First-principles data

[r²SCAN+rVV10] La2SiAt2 (P-3m1): distance to the next valence band = 0.00 eV
[DFT-r2SCAN] Sr2ZnGe2O7 melilite: distance to the next valence band = 0.00 eV
[r²SCAN+rVV10] KHo2CuSe4 (Cmcm): distance to the next valence band = 0.07 eV
[r²SCAN+rVV10] AcSbS3 (P2_1/m): distance to the next valence band = 0.16 eV
[r²SCAN+rVV10] C20H24CdCl2N4O10 (P-1): distance to the next valence band = 0.06 eV
[r²SCAN+rVV10] α-NaFeO2-type KBiSe2: distance to the next valence band = 0.37 eV
[r²SCAN+rVV10] C20H18 (C2): distance to the next valence band = 0.03 eV
[DFT-r2SCAN] YBiO3 (Pnma): distance to the next valence band = 0.22 eV
[r²SCAN+rVV10] AuCl3 (P21/c): distance to the next valence band = 0.00 eV
[r²SCAN+rVV10] C6H9O9P3 (P-1): distance to the next valence band = 0.01 eV
[r²SCAN+rVV10] C16H8O8Th (C2/c): distance to the next valence band = 0.12 eV
[DFT-r2SCAN] Li5AsS4Br2 (Amm2): distance to the next valence band = 0.12 eV